Calculated properties

rev-vdW-DF2 gives tBuNH2 adsorbed on bare Ir(111) (intact molecule, surface coverage 0.98 nm^-2) a shortest bond from adsorbate N to surface Ir of 2.19 Å.